DFT results

GGA-PBE predicts that Tm4Mn12Ge in Im-3m has a volume of 16 Å³/atom.
GW (G₀W₀@PBEsol) predicts that SiPBr in Ima2 has a calculated band gap of 1.9 eV.
PBE+D3(BJ) predicts that In3SbSe3Te3 in Pm (on the lattice of Bi3SbSe3Te3) (remark: without LO-TO splitting) has a top optical phonon of 175 cm-1.
GGA-PBEsol gives W2Si3C5 in I-4m2 (under biaxial strain of -2% in the (001) plane) a mean in-plane stress, positive in tension of -7.632 GPa.
r²SCAN predicts that carborundum (SiC) in P3m1 has a mean electron mass of 0.35 m_e. In the lab, SiC (α, P63mc) shows an electron mass of 0.6 m_e (averaged effective mass).
PET-OMat-S (machine-learned potential) gives Ti2WNiSi4 in Pm (+1.2% biaxial strain in the (001) plane) an energy relative to the unstrained cell of 2.352 meV/atom and a mean in-plane stress, positive in tension of 2.129 GPa.
HSE06@PBE gives Ga5AlP6 in Cm (under biaxial strain of +1.5% in the (001) plane) a calculated band gap of 2.0 eV.
MACE-MPA-0+D3(BJ) (machine-learned potential) predicts that cubic RbPbI3 in Pm-3m has a longitudinal speed of sound in a polycrystal of 2.423 km/s, a transverse speed of sound in a polycrystal of 1.197 km/s and an elastic Debye temperature of 108.6 K.
LAK gives HgRuP2 in R3m a volume of 22 Å³/atom.
DFT-LDA predicts that TiTaSiGe in Pmmm (uniaxial strain ε = +2% along [100]) has a density of states within about 0.2 eV of the Fermi level of 0.496 states/eV per atom.
GGA-PBE gives ordered In0.5Al0.5Te in R-3m (uniaxial strain ε = +1.2% along [11-20]) a lattice constant a of 4.160 Å, a lattice constant c of 23.30 Å, a density of 5.619 g/cm³, a mean distance to the nearest neighbour of 2.976 Å, a shortest distance from Al to its first shell of neighbours of 2.848 Å and a longest distance from Al to its first shell of neighbours of 2.871 Å.
GGA-PBEsol gives ordered Zr0.5Ti0.5Se2 in P-4m2 a density of states within about 0.2 eV of the Fermi level of 0.135 states/eV per atom.
GGA-PBEsol gives K5F3Cl2 in R-3m (at 3 GPa) a calculated band gap of 5.1 eV.
GGA-PBEsol predicts that TaWS2Se2 in Pm has a density of states within about 0.4 eV of the Fermi level of 0.345 states/eV per atom.
PBE+D3 predicts that ordered Ga0.5Al0.5P in P3m1 has a hole mass (harmonic mean over directions) of 0.316 m_e.
GGA-PBEsol gives GdB3C3 in R3m a net moment of 1.0 μB/atom.